Calculated properties

Formula	Space group	Method	Energy above competing phases [meV/atom]
LuCuZn₃Te₅	P3m1	r2SCAN	21
rubidium lead bromide	Pnma	r2SCAN+rVV10	2
Mg2AsN3	Cc	HSE06	31
RhPSe	P2₁3	r2SCAN+rVV10	19